Computed values

Bi2Sc2Sb2Te9 (space group Cm, No. 8), under 2 GPa pressure by rev-vdW-DF2 => volume per atom 31.0 Å³ per atom
KRb5Au2Br4 (space group C2/m) by hybrid DFT (HSE06) => volume per atom 42.5 Å³ per atom
Cu3IrMg4 (space group P4/mmm, No. 123) by DFT (r2SCAN) => volume per atom 15.0 Å³ per atom
WVZr (space group Imma, No. 74), +2.4% [001] uniaxial strain by DFT (PBEsol) => volume per atom 17.2 Å³ per atom
Co2Pd3RuSi3 (space group Amm2, No. 38) by DFT (PBEsol) => volume per atom 12.8 Å³ per atom
Cu3FeSc4 (space group Pmmm, No. 47) by MACE-MPA-0 (machine-learned potential) => volume per atom 16.8 Å³ per atom
NaKRbP (space group P6_3mc, No. 186) by DFT (PBEsol) => volume per atom 31.4 Å³ per atom
La2Fe17 (space group R-3m), -1% biaxial strain in the (0001) plane by MACE-MPA-0 (machine-learned potential) => volume per atom 14.1 Å³ per atom
RuCo8 (space group I4/mmm) by MACE-MPA-0 (machine-learned potential) => volume per atom 11.3 Å³ per atom
pyrite-type ZnO2, -3% [111] uniaxial strain by PET-MAD-S 1.6+D3(BJ) (machine-learned potential) => volume per atom 9.5 Å³ per atom
Zr2Hf2Se7Te (space group Pm, No. 6), -0.75% [100] uniaxial strain by BEEF-vdW => volume per atom 28.3 Å³ per atom
Rh6TiHf (space group P4/mmm, No. 123), (001) in-plane biaxial strain of +2.4% by hybrid DFT (HSE06) => volume per atom 14.7 Å³ per atom